r2SCAN predicts that the Zr2AgH3(001) surface (P4/nmm, No. 129) has an electron work function of 4.0 eV.

r2SCAN gives the V3Ni10Zn(111) surface (C2/m, No. 12) (spin-restricted) an electron work function of 4.9 eV.